ordered Sb2Se0.5Te2.5 [P2/m, #10], sheet, 2 layers; HSE06+D3(BJ); electron affinity 4.28 eV
CuSiAsS [R3m], (11-20) surface, 3.8 Å film; DFT (PBEsol); electron affinity 4.13 eV
SrO3 [Aea2, #41], (100) facet, 11.7 Å film; HSE06 hybrid DFT; electron affinity 0.81 eV
SnCa2Te3 [Immm, #71], (010) facet, 9.5 Å film; HSE06 hybrid DFT; electron affinity 3.15 eV
Na2CN2 (sodium cyanamide) [C2/m, #12], (010) facet, 4.9 Å film; r2SCAN meta-GGA; electron affinity 1.17 eV
YSbS3 [P21/m, #11], (010) facet, 10.1 Å film; DFT (PBEsol); electron affinity 3.50 eV
CoPTe [P21/c, #14], (010) facet, 5.8 Å film; DFT-LDA; electron affinity 4.91 eV
Sr2CaI6 [C2/m], sheet, 1 layer; rVV10; electron affinity 2.96 eV
CaAs [P-62m, #189], (10-10) facet, 4.5 Å film; DFT-LDA; electron affinity 2.55 eV
MgTe (magnesium telluride) [R-3m, #166], sheet, 4 layers; HSE12; electron affinity 2.95 eV
Ti2Pd2GaBi [I-42d], (110) surface, 4.3 Å film; HSE03; electron affinity 4.18 eV
Rb2Te5 [C2/m, #12], (001) facet, 5.1 Å film; HSE12; electron affinity 2.44 eV
GeSiC [I41md, #109], (110) facet, 7.1 Å film; WC; electron affinity 4.71 eV
TlAg2AsS4 [I222, #23], (001) facet, 12.1 Å film; HSE06 hybrid DFT; electron affinity 3.80 eV
PbSn2S3 [P-3m1], (11-20) surface, 8.2 Å film; HSE06 hybrid DFT; electron affinity 3.29 eV
ZnCN2 [I-42d], (110) surface, 6.2 Å film; EV93 (remark: doubtful: the cells may differ in a second way, such as a distortion that only some of them made, so their differences needn't come from the stated change); electron affinity 2.10 eV